First-principles data

When TiPtS2Se2 (P3m1) (-2% uniaxial strain along [1-100]) is calculated with r2SCAN+D3(BJ), the volume is 20.5 Å3/atom. When LaNi2Ga (R-3m) is calculated with rev-vdW-DF2, the volume is 18.0 Å3/atom.